orthorhombic TaAlB (tantalum aluminum boride) in Cmcm, (001)-oriented surface, t_film = 4.6 Å
functional: hybrid DFT (HSE06)
remark: doubtful
electronic DOS in a window of about ±0.2 eV centered on the Fermi energy: 0.278 states/eV per atom

LaCuZr2N4 in P21/m, Zn substituting for Cu, 1 in 4
functional: PET-MAD-S 1.6 (machine-learned potential)
ΔE_sub: -0.2 eV

Ag4Cu3 in R3m, neutral Cu vacancy (site 1 of 3), 28-atom cell, Ag-rich
functional: DFT (r2SCAN)
remark: doubtful: the reference from which the result counts may be unsound
formation energy: 0.9 eV

orthorhombic Zr-Ir-Ni compound Zr₂Ir₃Ni₃ in Pmmm
functional: SevenNet-0 (machine-learned potential)
bulk elastic modulus: 201 GPa

triclinic Ga₂AlPSb₂ in P1, neutral Al_Ga (site 2 of 4), 36-atom cell, μi = μi(pure element)
functional: DFT (r2SCAN)
formation energy: -0.3 eV

orthorhombic Au-Cu-Ga compound Au₄CuGa in Cmmm, (010)-oriented surface, t_film = 16.3 Å
functional: DFT (r2SCAN)
electronic DOS in a window of about ±0.2 eV centered on the Fermi energy: 0.270 states/eV per atom

tetragonal GaNbO₄ (gallium niobium oxide) in I4₁md, (110)-oriented surface, t_film = 7.0 Å
functional: hybrid DFT (HSE06)
E_vac − E_CBM: 4.3 eV

Ag2ClBr in I-42d, (110) surface, 4.2 Å film
functional: MS2
E_vac − E_CBM: 3.7 eV

K8Na3Tl13 in R-3m
functional: rMS-RPBEl
electronic DOS in a window of about ±0.4 eV centered on the Fermi energy: 0.445 states/eV per atom

Cr3Si-type Nb₃Pt, Pb_Nb, with 8.33% lead
functional: PBEsol+DMFT
highest long-lived on-site d-electron moment in the paramagnetic (PM) phase: 0.160 μB
maximum equal-time d-shell moment: 1.744 μB

monoclinic As₂Te₅ in C2/m, neutral V_As, 35-atom supercell
functional: MS-B86bl
electronic DOS in a window of about ±0.4 eV centered on the Fermi energy: 0.326 states/eV per atom

monoclinic Ta₄MoVC₆ (tantalum molybdenum vanadium carbide) in C2/m
functional: DFT (PBEsol)
formation enthalpy: -0.5 eV/atom

HfS2 in R-3m
functional: mTASK
hole conductivity effective mass (directional harmonic mean): 0.422 m0

tetragonal Ti-Co-Zn compound Ti₂CoZn in P4/mmm, (110)-oriented surface, t_film = 8.5 Å
functional: DFT (r2SCAN)
surface formation energy: 1.6 J m⁻²

Ga3Al3P4As2 in Pm
functional: HISS
calculated maximum gap around the Fermi energy: 2.360 eV
calculated highest occupied to lowest unoccupied eigenvalue gap: 2.360 eV

rhombohedral Ta-Nb-W-Mo compound TaNb₃W₃Mo in R3m, Hf_Ta, 1 out of 4
functional: MACE-MPA-0 (machine-learned potential)
ΔE_sub: 0.5 eV